Computed values

With SevenNet-0 (machine-learned potential), we obtain for the (001) surface of W2MoSi6 in C222 (6.6 Å film) a surface energy of 1.27 J/m2.

Calculations on the (100) MnP-type CrP surface (film thickness 7.9 Å) with DFT-PBEsol (remark: doubtful) yield a surface energy of 2.91 J/m2.